formula; space group; system; expt.; method; remark; result
WMo2; No. 69; (001) slab, 6.7 Å thin film; -; DFT (PBE); -; density of states within about 0.2 eV of the Fermi level 0.939 states/eV per atom
Bi2O3; No. 167; (0001) slab, 9.2 Å thin film; bulk Bi2O3 (β, tetragonal, P-421c): band gap 2.58 eV; HSE06@PBE; -; calculated smallest direct gap 3.163 eV
Hg2ZnSeTe2; No. 119; (100) slab, 6.7 Å thin film; -; DFT (LDA); doubtful: it includes the strain energy of another functional's geometry; surface energy 0.37 J/m²
CdZn2O3; No. 186; -; -; DFT (PBEsol); -; "lattice constant a 3.324 Å; lattice constant c 16.55 Å"
AgCuNiSn; No. 216; -; -; PET-OMat-S (machine-learned potential); -; bulk modulus 114 GPa
Y3Au4; R-3; neutral Au vacancy (site 3 of 3), 28-atom cell; -; DFT (r2SCAN); -; density of states within about 0.4 eV of the Fermi level 0.616 states/eV per atom
sulvanite-type Cu3TaSe4; -; -; -; DFT (r2SCAN); -; energy of formation -0.60 eV per atom
Mo2SSe2Te; P3m1; neutral Mo vacancy (next to 3 Se and 3 Te), under +1.6% of biaxial strain in the (0001) plane, 24-atom cell; -; r2SCAN+rVV10; doubtful: the moment doesn't fit the electron count, so bands are partly filled on this k-mesh; "net spin moment of the cell 0.750 μB; largest spin moment on one atom 0.090 μB"